First-principles data

(11$\bar{2}$0) TiNbCN surface (R3m), 4.6 Å slab | GGA-PBEsol (remark: doubtful) | density of states within about 0.2 eV of the Fermi level: 0.469 states/eV per atom
β-PbO (Pbcm), sheet, 4 layers | PBE+D3(BJ) | electron affinity: 2.55 eV
(001) FePdSi$_2$ surface (P2$_1$), 18.7 Å slab | r²SCAN (remark: doubtful) | work function: 4.63 eV
nickel aluminum oxide (NiAl$_2$O$_4$) (Fd$\bar{3}$m), substitutional iron impurity at the nickel site (Fe$_{\mathrm{Ni}}$), 1 of 4 replaced | GGA-PBEsol | lattice constant a: 8.084 Å | mean distance from the doped site to its 4 nearest neighbours: 1.925 Å | change in volume per atom: 0.554 %
trigonal selenium, antimony on a lattice site (Sb$_{\mathrm{Se}}$), 1 of 27 replaced | PBE+D3(BJ) (remark: doubtful: it includes the strain energy of another functional's geometry) | substitution energy: -0.49 eV
Pt4GeSi (C2/m) | r²SCAN | density of states within about 0.2 eV of the Fermi level: 0.242 states/eV per atom
ordered CaMg$_{0.5}$Cd$_{0.5}$NI (Cmm2) | GGA-PBEsol | formation energy: -0.76 eV per atom
SnGeSi (P3m1), neutral missing germanium atom (v$_{\mathrm{Ge}}$) (next to 1 Ge and 3 Sn), supercell of 24 atoms | MS2 | density of states within about 0.4 eV of the Fermi level: 0.211 states/eV per atom
(0001) corundum-type indium sesquioxide surface, 4.8 Å slab | HSE06@PBE | ionization energy: 6.66 eV; vs lab value: In2O3 (Ia-3): ionisation energy = 8.15 eV
Cs$_4$H$_4$SeS$_3$O$_{16}$ (P1) | GGA-PBEsol | mean distance from Se to its 4 nearest neighbours: 1.673 Å
α-lithium nitride | LAK | theoretical widest gap near the Fermi level: 1.760 eV | theoretical gap between filled and empty levels: 1.760 eV; vs lab value: band gap = 2.2 eV (300 K)
Mg$_2$AlNbO$_6$ (R3), substitutional gold impurity at the magnesium site (Au$_{\mathrm{Mg}}$) (site 1 of 2), 25% Au-doped | GGA-PBE | lattice constant a: 5.139 Å | lattice constant c: 14.29 Å | mean distance from the doped site to its 6 nearest neighbours: 2.343 Å | change in volume per atom: 4.171 %
(010) TaIrSi surface (Pnma), 3.8 Å slab | PET-MAD-S 1.6 (machine-learned potential) | surface energy: 2.69 J/m²
PbCdTe$_2$ (R3m), two-dimensional crystal, layer count 3 | PBE+D3(BJ) (remark: doubtful) | electron affinity: 4.78 eV
Al$_3$PAsSb (P3m1) | GGA-PBEsol | shear modulus (Hill average): 36.37 GPa | Young's modulus (Hill average): 92.56 GPa | elastic constant C11: 122.3 GPa | elastic constant C12: 42.37 GPa
ordered Mg$_{0.5}$Hg$_{0.5}$Te$_{0.25}$Se$_{0.75}$ (R3m), substitutional phosphorus impurity at the selenium site (P$_{\mathrm{Se}}$) (site 2 of 3), 1 of 12 replaced | r²SCAN (remark: doubtful: the moment doesn't fit the electron count, so bands are partly filled on this k-mesh) | net spin moment of the cell: 0.556 μB | largest spin moment on one atom: 0.076 μB